r2SCAN+rVV10 run on amorphous SiO2 surface bearing 4.1 OH groups per nm², reaction Mo(MeCp)(CO)2(NO) → Mo(MeCp)(CO)(NO)* + CO (Mo(MeCp)(CO)2(NO) = dicarbonyl(methylcyclopentadienyl)(nitrosyl)molybdenum) at a full inhibitor layer of bis(dimethylamino)dimethylsilane (bound by SiMe2(NMe2)2 + H* → SiC4H12N* + C2H7N; 2.1 per nm²), less one molecule per cell,, 1.45 nm² surface unit cell (remark: one patch of a glass that a learned potential made; the reference layer relaxed to a lower form; the slab has a lower form) finished: reacting Mo-O distance at the transition state = 2.54 angstrom, reacting Mo-C distance at the transition state = 2.98 angstrom
r2SCAN+rVV10 run on TiN(100) (clean surface), reaction [C5H7O2]* + Mo(cht)(CO)3 → [C5H7O2]Mo(cht)(CO)2* + CO (Mo(cht)(CO)3 = tricarbonyl(cycloheptatriene)molybdenum) at a full inhibitor layer of acetylacetone (enol) (bound by Hacac → C5H7O2* + ½ H2; 3.4 per nm²), less one molecule per cell,, 1.78 nm² surface unit cell (remark: a spectator ligand has slipped on or left its metal) finished: reacting Mo-O distance at the transition state = 2.24 angstrom, reacting Mo-C distance at the transition state = 2.55 angstrom